Computed values

## BiTaO4 (I41/a)
PBEsol results
formation energy: -2.3 eV atom⁻¹

## SrCaSn2O6 (Imm2)
rigid-ion Morse (force field) results
average volume per atom: 13 Å³ per atom

## ordered W0.5Mo0.5 (Cmmm), +1.6% uniaxial strain along [001], other dimensions held
PET-OMat-S (machine-learned potential) results
lowest zone-center optical phonon frequency (negative if imaginary): 129.9 cm⁻¹

## ordered Sn0.5Si0.5C (P3m1)
HSE06@PBE results
calculated electronic band gap: 1.6 eV